First-principles data

a-Si<sub>3</sub>N<sub>4</sub>, one Ne atom, lowest-energy solute site in one amorphous cell, centred 2.35 Å from the nearest atom of the solute-free host, minimum solute–host separation r(Ne–N) = 2.45 Å by r2SCAN on r2SCAN+rVV10 geometries (remark: not checked against measurements; a learned potential made the glass) -> solution energy (from the free gas, negative if bound) 0.68 eV
unsupported (110) nanosheet comprising 6 cationic layers of t-HfO<sub>2</sub> (P42/nmc), indexed to lattice parameters 3.6, 3.6 and 5.2 Å, both faces N-substituted, each with 1 × (2 N for 3 O) per 26 Å² cell by one-shot HSE06 on r2SCAN+rVV10 orbitals and geometries (remark: not checked against measurements) -> energy of the crystal that it was cut from relative to the bulk monoclinic (P21/c) phase 155.5 meV per cation
substitutional As atom in the top layer of Cu(111) by rev-vdW-DF2 -> height of As above the clean surface's top atoms 0.31 Å, displacement of As from the lattice site 0.31 Å, distance from As to the nearest Cu 2.58 Å, Bader charge of As -0.30 e, largest displacement of a host atom 0.04 Å
F in place of one Rh atom 0.7 Å below the stepped Rh(211) surface, F relaxes off the site by r2SCAN+rVV10 on rescaled rev-vdW-DF2 geometries (remark: the same calculation in rev-vdW-DF2 missed its lab check on pure metals; the slab may have a lower magnetic state; metastable, as the impurity lies lower away from the site) -> substitution energy (F taken from gaseous HF minus ½ H2, Rh returned to solid Rh) 1.14 eV, segregation energy (from the like site 4.5 Å deep, negative if this site is favored) -2.40 eV
α-cristobalite SiO<sub>2</sub>(101) with 4.9 Q3 silanols (single Si-OH) per nm², reaction O-Hf(NEtMe)3* + Me2NNH2 → O-Hf(NEtMe)2(NHNMe2)* + HNEtMe (co-reactant's ligand exchange; following O-H* + Hf(NEtMe)4 → O-Hf(NEtMe)3* + HNEtMe; the grafted Hf is bonded to one O and one OH of the surface), slab model with a 1.63 nm² lateral cell by r2SCAN+rVV10 (remark: not checked against measurements) -> adsorption energy before reaction (negative if bound) -1.08 eV, reaction energy (from the separated reactants to the separated products) -0.14 eV, reaction energy (from the separated reactants to the separated products, at the best site found) -0.42 eV, reaction energy (from the separated reactants to the adsorbed products, before desorption) -0.37 eV, desorption energy of the gaseous product 0.22 eV
low-density amorphous InGaZnO<sub>4</sub> (5.24 g/cm³), O atom (bonded to 2 Ga and 1 Zn at 1.82 to 2.01 Å), pristine structure from quench run 6 by LAK on r2SCAN geometries (remark: such values missed their lab check; a learned potential made the glass) -> quadrupole coupling C_Q of ¹⁷O 3.88 MHz
Si(100)-(2×1), with one F on each dimer atom, etch step (*Ge)2SiF2 + F(g) → (*Ge)SiF3 + *Ge• (F• breaking the Si-Ge back bond, from the Si side; once the site has reacted with 1 F2; Ge in place of three of the site's Si neighbours), 1.18 nm² cell by r2SCAN+rVV10 (remark: this method missed its lab check on barriers; a barrierless path may exist; its electronic state is in doubt; semilocal DFT tends to lower or remove radicals' barriers; the path was followed in a higher electronic state; the saddle covers only a later part of the step; the saddle covers only part of the step) -> reverse barrier 0.65 eV
substrate-free film of 6 cation layers cut parallel to (10-10) from a wurtzite-type ZnO crystal (P63mc), 2×1 cell, with 1 × (O replaced by 2 Cl) on each face per 34 Å² cell by r2SCAN+rVV10 (remark: not checked against measurements) -> surface stress along the cell's 6.46 Å edge (positive if tensile) -0.20 N/m, surface stress perpendicular to the cell's 6.46 Å edge (positive if tensile) -1.37 N/m, magnitude of the shear surface stress along the cell's 6.46 Å edge 0.11 N/m